Cu₁₈MnIn₉Ga₇HfO₃₆ in P3m1 by DFT (r2SCAN) (remark: the magnetic order is undecided) -> magnetic moment 0.07 μB/atom